DFT results

| Formula | Symmetry | Case | Method | Remark | Result |
|---|---|---|---|---|---|
| gaseous MnH(CO)3⁻ | - | doublet, anion of: tricarbonylhydridomanganese | ωB97X-D3(BJ) | - | Hirshfeld charge q(Mn) -0.10 e; Hirshfeld charge q(H) -0.18 e; least positive net Hirshfeld charge on one coordinated CO -0.30 e; most positive Hirshfeld charge on a single CO ligand -0.21 e; Hirshfeld spin density on Mn 1.81; Hirshfeld spin density on H -0.01 |
| OH-terminated SiO2(101) (α-cristobalite, single silanols, 4.9 OH nm⁻²) | - | etch step (*O)3SnF + HF(g) → (*O)2SnF2···*OH (HF adding across the Sn-O back bond; Sn in place of the reacting Si atom), lateral cell size: 1.63 nm² | rev-vdW-DF2//r2SCAN+rVV10 | not checked against measurements | E(product) − E(separated reactants) -0.72 eV |
| bare tetragonal SrTiO3(001), TiO2-ended | - | etch step *Ti + *OH + HCl(g) → *Ti-Cl + H2O(g) (HCl turning OH into H2O, with its Cl going to Ti; once the site has reacted with 1 HCl), 1.21 nm² cell | r2SCAN+rVV10 | - | r‡(O-Ti), longer of two cleaved bonds 2.22 Å; lower bound on the imaginary frequency of the first-order saddle point 225 cm-1 |
| Ru thermal ALD on Ru(0001) with Ru(TMM)(CO)3 as the precursor and NH3 as the co-reactant | - | doses: 10 Pa for 2 s then 100 Pa for 10 s, with 5 s purges, tmm: trimethylenemethane | a mean-field microkinetic model on optB88-vdW//rev-vdW-DF2 (worse than guessing on published processes) | this model missed its lab check; the model has no sink for the precursor's carbon, so any that stays limits growth; self-limited growth, with solid C favoured | net Ru GPC at 300 °C 0.16 atoms/nm² |
| gaseous WPhF5⁺ | - | doublet, rearranged, cation of: pentafluoro(phenyl)tungsten | ωB97X-D3(BJ) | - | ZPVE 2.821 eV |
| the gas-phase reaction CH3CH(CH3)NCCHNC(CH3)CH3 → CH3C(CH3)NCHCNH + CH3CHCH2 | - | - | rev-vdW-DF2//PBE0-D3(BJ) | not checked against measurements | enthalpy change for the reaction at 298 K 85.7 kJ mol⁻¹ |
| isolated system of one neutral tin atom and one neutral cesium atom | - | lowest state found, impact parameter b = 0, vs. Ecm | scalar-relativistic PBE0 | not checked against measurements | classical turning point at 1 eV 2.491 Å; classical turning point at 3 eV 2.266 Å; classical turning point at 10 eV 1.952 Å; classical turning point at 30 eV 1.640 Å; classical turning point at 100 eV 1.294 Å; classical turning point at 300 eV 1.013 Å |
| bare amorphous InGaZnO4 | - | surface O atom (bonded to 3 Zn, and to N of the adsorbate; 1.7 Å below the adsorbate-free surface's top heavy atom) beside reacted NF3 (split into NO (with O from the slab, on O), F (on In and Zn) and 2 × F (on Ga)), coverage 0.86 per nm² | r2SCAN on r2SCAN+rVV10 geometries | one small patch, and a learned potential made the glass; other products may be lower | ground-state QTAIM charge of O -0.89 e |
| Si0.5Ge0.5(100)-(2×1) slab whose dimer atoms each carry one H | - | F atom (in C5H3F6O2; bonded to C; one of 6 alike) of reacted hexafluoroacetylacetone (enol) (turned into C5H3F6O2 (with H from the slab, on Si)), areal coverage of 0.82 per square nanometer | r2SCAN on r2SCAN+rVV10 geometries | one random arrangement of the alloy; other products may be lower | ground-state QTAIM charge of F -0.67 e; Bader charge of F with the core hole (hole charge included) 0.07 e; Bader electrons gained by the adsorbate upon core-hole creation (overestimates the charge transfer) 0.07; initial-state F 1s CLS range over like atoms (max − min) 0.43 eV |
| amorphous mixed oxide of indium, gallium and zinc in the atomic proportions 1:1:4 | - | Zn atom (bonded to 5 O at 2.02 to 2.23 Å), melt-quench model no. 2, without defects | r2SCAN with semicore states | such values missed their lab check; a learned potential made the glass | ⁶⁷Zn C_Q 11.1 MHz |
| tungsten substituted for silicon at the (103)[010] symmetrical tilt grain boundary in C11b-structured WSi2 | - | 1 antisite/1.00 nm² | DFT-PBEsol | not checked against measurements | segregation energy at the most stable site, relative to a substitutional site in bulk WSi2 (negative = favorable segregation) -1.87 eV |
| isolated system of one neutral hydrogen atom and one neutral gold atom | - | CM-frame energies, classical scattering off the repulsive wall of the lowest electronic state found | scalar-relativistic MP2 | not checked against measurements | momentum-transfer cross section at 100 eV 1.16 Å²; momentum-transfer cross section at 300 eV 0.595 Å²; momentum-transfer cross section at 1000 eV 0.235 Å²; momentum-transfer cross section at 3000 eV 0.0867 Å² |
| the reaction Ir(acac)2* → Ir(CH3C(O)CC(CH3)O)(acac)* + H* on Ir(111) | - | acac: acetylacetonate | RPBE//rev-vdW-DF2 | - | activation barrier relative to the adsorbed reactant 1.08 eV |
| the reaction chain-C6* → 2 CCC* on Mo(110) | - | chain-C6: a chain of bare carbon atoms | rev-vdW-DF2 | - | dTS(C–C) of the breaking bond 2.03 Å; imaginary frequency of the transition state (magnitude, rigid slab) 232 cm-1; transition-state net Bader charge of the adsorbate -3.32 e; change in forward activation energy on including zero-point energy -0.08 eV |
| the aqueous cleavage of the Si-Sn bond of Si(OH)3-SnH3 (a cluster model of SiGeSn) by HF2⁻ | - | 3 further explicit waters, etchant at 1 mol/L, associative path | ωB97M-V/SMD//B3LYP-D4 | this method missed its lab check | electronic energy of the entrance-channel complex relative to the separated-reactant asymptote -62.0 kJ mol⁻¹; electronic energy of TS1 (Si–F bond formation) relative to the isolated reactants -31.7 kJ mol⁻¹; relative electronic energy of the first intermediate (adduct, separated reactants = 0) -47.2 kJ mol⁻¹; relative electronic energy of TS2 (Si-Sn scission, separated reactants as zero) -43.1 kJ mol⁻¹; relative electronic energy of the second intermediate (bond cleaved, new group at the center, separated reactants set to zero) -91.8 kJ mol⁻¹; electronic energy of the hydrogen-transfer transition state (TS3) referenced to the infinitely separated reactants -70.5 kJ mol⁻¹ |
| Cu | Fm-3m | V substituting for Cu at the unstable stacking fault for 1/6[11-2] slip on (111) | DFT-r2SCAN | - | magnetic moment of V at the site nearest the fault plane 2.07 μ_B; μ(V) far from the fault 2.01 μ_B |